First-principles data

| formula | symmetry | method | result |
|---|---|---|---|
| Sc₃Mg₄Ag | P4/mmm, tetragonal | r²SCAN | average Bader volume per Sc atom 18.5 Å3; average Bader volume per Mg atom 20.7 Å3; average Bader volume per Ag atom 37.0 Å3 |
| Fe₂As₃ | R3̄c, rhombohedral | r²SCAN | average Bader volume per Fe atom 10.8 Å3; average Bader volume per As atom 19.3 Å3 |
| Cs₂TlTaO₄ | Imm2, orthorhombic | r²SCAN | average Bader volume per Cs atom 36.7 Å3; average Bader volume per Tl atom 34.9 Å3; average Bader volume per Ta atom 12.3 Å3; average Bader volume per O atom 18.9 Å3 |
| AcAgS₂ | P2₁/c, monoclinic | r²SCAN | average Bader volume per Ag atom 20.6 Å3; average Bader volume per Ac atom 24.0 Å3; average Bader volume per S atom 26.7 Å3 |
| Sr₂Cu₄Ga₃Al | P4̄m2, tetragonal | r²SCAN | average Bader volume per Sr atom 18.3 Å3; average Bader volume per Cu atom 19.5 Å3; average Bader volume per Ga atom 19.9 Å3; average Bader volume per Al atom 13.7 Å3 |
| Cs₂WCl₂F₄ | C2/m, monoclinic | r²SCAN+U+rVV10 | average Bader volume per Cs atom 34.8 Å3; average Bader volume per W atom 11.8 Å3; average Bader volume per Cl atom 29.8 Å3; average Bader volume per F atom 16.6 Å3 |
| Mo₃CrB₄ | Amm2, orthorhombic | r²SCAN | average Bader volume per Mo atom 12.6 Å3; average Bader volume per Cr atom 9.2 Å3; average Bader volume per B atom 8.2 Å3 |
| Na₄Pt₃O₈ | R3̄m, rhombohedral | r²SCAN | average Bader volume per Na atom 8.6 Å3; average Bader volume per Pt atom 13.5 Å3; average Bader volume per O atom 14.2 Å3 |
| Sc3P2Se | I4/mmm | r²SCAN | average Bader volume per Sc atom 10.8 Å3; average Bader volume per P atom 27.9 Å3; average Bader volume per Se atom 27.5 Å3 |
| UCo₄B | P6/mmm, hexagonal | r²SCAN | average Bader volume per U atom 18.5 Å3; average Bader volume per Co atom 11.5 Å3; average Bader volume per B atom 7.4 Å3 |
| EuIrP | P2₁3, cubic | r²SCAN | average Bader volume per Eu atom 19.3 Å3; average Bader volume per Ir atom 24.1 Å3; average Bader volume per P atom 17.7 Å3 |
| Rb₆US₆ | R3̄, rhombohedral | r²SCAN+rVV10 | average Bader volume per Rb atom 26.5 Å3; average Bader volume per U atom 17.8 Å3; average Bader volume per S atom 34.7 Å3 |